tetragonal Hf0.5Zr0.5O2:Ti (P42/nmc, Ti at 12.5% of cations), clamped to the polar phase's (111) plane at 0% biaxial strain, in its own lowest orientation, one quasi-random Hf14Zr14Ti4O64 cell
functional: HSE06 on r2SCAN+rVV10 geometries
remark: not checked against measurements; the tetragonal cell is distorted, and is tetragonal only on average
calculated band gap E_g (counting any defect levels): 4.87 eV

HfO2:Sn (polar orthorhombic, Pca2_1) with Sn on 6.25% of cation sites and 3.12% of O sites vacant, the vacancies uncompensated, stress-free, one quasi-random Hf30Sn2O62 cell
functional: r2SCAN
remark: not checked against measurements
calculated band gap E_g (counting any defect levels): 2.97 eV

P42/nmc tetragonal ZrO2, La on 6.25% of cation sites, compensating O vacancies on 1.56% of O sites, clamped to the polar phase's (001) plane at -2% biaxial strain, in its own lowest orientation, one quasi-random Zr30La2O63 cell
functional: HSE06 on r2SCAN+rVV10 geometries
remark: not checked against measurements
calculated band gap E_g (counting any defect levels): 5.61 eV

rock salt AlN with Mg on 8.33% of the cation sites and Zr on 8.33% of the cation sites, stress-free, one quasi-random Al40Mg4Zr4N48 cell
functional: r2SCAN+rVV10
remark: the same calculation in HSE06 missed its lab check
calculated band gap E_g (counting any defect levels): 2.31 eV